Simulation summary

- (010)-oriented Hf5 Zn1 surface [Cmmm], 19.4 Å thick: HISS calculated E<sub>gap</sub> 0.00 eV
- L12 PtNi<sub>3</sub> [Pm-3m], manganese at the nickel position (Mn<sub>Ni</sub>), 1 out of 24: HSE06 hybrid DFT (remark: doubtful: the cell isn't fully relaxed) mean density of states in a window of roughly ±0.4 eV centred on E<sub>F</sub> 0.288 states/eV per atom, spin polarization around the Fermi energy -46.69 %, net spin magnetisation per cell 30.16 μB, largest local magnetic moment (spin contribution) 4.218 μB
- inverse spinel copper(II) gallate [Imma]: r2SCAN+D4 largest local magnetic moment (spin contribution) 0.695 μB
- germanium(IV) sulfide (GeS<sub>2</sub>) [P4<sub>2</sub>/nmc], tungsten at the germanium position (W<sub>Ge</sub>), 1 out of 8: r2SCAN+D3(BJ) a 3.523 Å, length of lattice vector c 10.87 Å, mean distance between the dopant and its 4 nearest neighbours 2.213 Å, relative change in volume per atom 1.392 %
- Au4 In1 [I4/m]: DFT-LDA mean density of states in a window of roughly ±0.2 eV centred on E<sub>F</sub> 0.304 states/eV per atom
- V2RhPd2 [I4/mmm], (110) surface, 5.7 Å film: r2SCAN meta-GGA mean NN distance 2.552 Å, vertical distance between the film's topmost and bottommost nuclei 3.989 Å, shortest interatomic distance 2.467 Å
- L12 MnPt3 [Pm-3m], Ge substituting for Pt, 1 in 24: r2SCAN meta-GGA ΔE<sub>sub</sub> -0.44 eV
- Heusler TiCo<sub>2</sub>Al, germanium at the aluminum position (Ge<sub>Al</sub>), 1 out of 8: PET-OMat-S (machine-learned potential) ΔE<sub>sub</sub> 0.37 eV
- ordered Hf<sub>0.5</sub>Zr<sub>0.5</sub>Cu<sub>3</sub> [Pmm2]: r2SCAN meta-GGA mean density of states in a window of roughly ±0.4 eV centred on E<sub>F</sub> 0.465 states/eV per atom
- sodium nickel trifluoride (NaNiF<sub>3</sub>) [Cmcm], neutral fluorine-site vacancy (V<sub>F</sub>) (site 2 of 2), supercell size: 30 atoms, reference: pure elements: OFR2 (remark: not the ground state; doubtful: it includes the strain energy of another functional's geometry) formation energy 4.41 eV
- Ba1 Ge2 Y1 Zn2 [P6<sub>3</sub>/mmc], silver at the zinc position (Ag<sub>Zn</sub>), 1 out of 12: DFT (PBEsol) ΔE<sub>sub</sub> 0.08 eV
- (11-20)-oriented Na2 Se4 Ta1 V1 surface [P-6m2], 8.6 Å thick: HISS E<sub>vac</sub> − E<sub>CBM</sub> 4.14 eV
- Cs3H2Br [P-3m1], neutral Cs vacancy (next to 6 H), 24-atom cell, from the pure elements: r2SCAN meta-GGA formation energy 3.19 eV
- Hf3ZrC2N2 [R3m], (11-20) surface, 8.1 Å film: r2SCAN+SOC (remark: doubtful: it includes the strain energy of another functional's geometry) surface energy σ 3.33 J/m²
- (010)-oriented K1 Na1 Pd1 S2 surface [Cmc2<sub>1</sub>], 11.0 Å thick: r2SCAN meta-GGA ionization potential (IP) 3.68 eV
- rock-salt YSe [Fm-3m], Te substituting for Se, 1 in 27: HSE06 hybrid DFT mean density of states in a window of roughly ±0.4 eV centred on E<sub>F</sub> 0.398 states/eV per atom